Simulation summary

Within DFT-PBEsol, Ni3Sb [Pm-3m] is found to have a formation energy of -0.17 eV/atom. In the lab, Ni3Sb (δ, Pmmn) shows a formation enthalpy of -75.3 kJ/mol. Within B3PW91, MnTiF6 [R-3] is found to have a net spin moment of 0.62 μB per atom. Within DFT-r2SCAN, ThTlInF6 [P-6] (+3% biaxial strain in the (0001) plane, other dimensions held) is found to have a strain energy Es of 10.07 meV per atom and a half-trace of the in-plane stress tensor (compression negative) of 2.853 GPa. Within optB88-vdW, ordered GeS1.5Te0.5 [Pm] (on the lattice of Hf2S3Te) is found to have a density of states within about 0.2 eV of the Fermi energy of 0.303 states/eV per atom. BeCd3S2Se2 [R3m] (+1% biaxial strain in the (10-10) plane) was studied in DFT-PBEsol (remark: without LO-TO splitting), where its highest phonon wavenumber at q = 0 (without LO–TO splitting) equals 579 cm-1. BaSrAg2S2Se [Cm] was studied in DFT-HSE06, where its calculated minimum direct band gap equals 1.967 eV. Within DFT-PBEsol, CsAgF5 [C2/m] is found to have a minimum optical phonon frequency ω_min at the Γ point (imaginary modes negative) of 37.40 cm-1. Within WC, MnGaAl [P4_2/mmc] is found to have a net spin moment of 0.41 μB per atom. Within DFT-HSE06, Cs2TlCl3 [Immm] (+1.5% biaxial strain in the (001) plane) is found to have a longest Cs bond length in the first coordination shell of 3.550 Å and an εzz (z normal to the (001) plane) of -1.291 %. Within DFT-PBEsol, MoVTe4 [P-6m2] is found to have a net spin moment of 0.15 μB per atom. Within DFT-PBEsol, Ti6O [P-31m] is found to have a density of states within about 0.2 eV of the Fermi energy of 0.753 states/eV per atom. BaFeAsO6 [P312] (on the lattice of BaRuAsO6) was studied in r2SCAN+rVV10, where its highest spin moment of any atom equals 2.521 μB. RbBa2SbO [P4/mmm] was studied in DFT-r2SCAN, where its hole conductivity effective mass (directional harmonic mean) equals 0.269 m₀. NaK2OCl [P4/mbm] was studied in DFT-PBEsol, where its theoretical density equals 2.131 g cm⁻³, its average nearest-neighbor distance ⟨dNN⟩ equals 2.579 Å, its a-axis length equals 7.359 Å, its c lattice constant equals 4.392 Å and its mean bond length between the Na site and its 2 nearest neighbours equals 2.196 Å. rhombohedral Sb [R-3m] (+3.38% shear strain between [1-100] and [0001]) was studied in DFT-HSE06, where its calculated E_gap equals 0.00 eV. As measured, unstrained Sb (amorphous) has a band gap of 0.1 eV. Within DFT-r2SCAN, In6GaSb2As5 [R3m] is found to have a volume of 29.5 Å³/atom. ZrGe [F-43m] was studied in HISS+SOC (remark: doubtful: it includes the strain energy of another functional's geometry), where its total energy with respect to the Fm-3m structure equals 1067 meV per atom. Within DFT-HSE06, VRh2Sn [I4/mmm] is found to have a net spin moment of 0.56 μB per atom. 2H-WSe2 [P63/mmc] (+1.5% biaxial strain in the (0001) plane) was studied in r2SCAN+D3(BJ), where its calculated E_gap equals 1.04 eV. Measurements on unstrained WSe2 (2H, P63/mmc) find a band gap of 1.2 eV (bulk, indirect). Within DFT-PBEsol, t-LaNbO4 (-1.5% uniaxial strain along [001]) is found to have a strain energy Es of 1.282 meV per atom and a σ (uniaxial, tension positive) of -1.989 GPa. Ti3FeRh2 [P4/mmm] (on the lattice of Zr3FeRh2) was studied in DFT-PBEsol, where its minimum optical phonon frequency ω_min at the Γ point (imaginary modes negative) equals 64.74 cm-1. Rb4HFBr2 [P2/m] was studied in DFT-PBEsol, where its arithmetic mean of the Voigt and Reuss shear moduli equals 7.86 GPa, its isotropic Young's modulus in the Voigt–Reuss–Hill (VRH) scheme equals 20.07 GPa, its Poisson's ratio (Hill) equals 0.277, its longitudinal sound velocity vl (polycrystalline) equals 2.714 km s⁻¹ and its polycrystalline transverse sound velocity equals 1.508 km s⁻¹. Within AK13, Ca4PTe2Cl [I4/mmm] is found to have an electron band mass of 0.49 m₀. Within DFT-PBEsol, Sc2PdAl3 [R-3m] (remark: without LO-TO splitting) is found to have a highest phonon wavenumber at q = 0 (without LO–TO splitting) of 443 cm-1.